When Ga on In's site next to Mo on In's site in bixbyite In2O3 [Ia-3] (charge +1, spin 1, on the In site with 6 O at a mean 2.18 Å and the In site with 6 O at a mean 2.19 Å, about C1 symmetry, nucleus: Mo with 6 O at 2.00 to 2.17 Å, part of the defect and with the most spin) is calculated with PBEsol on HSE06 geometries (remark: transition-metal guests' couplings missed their lab check; not a gapped ground state in this method; the orbital term is left out, and may be large), the isotropic hyperfine coupling constant a_iso of ⁹⁵Mo is 44.1 MHz and the molybdenum-95 axial hyperfine coupling b (A∥ = a + 2b) is -8.25 MHz.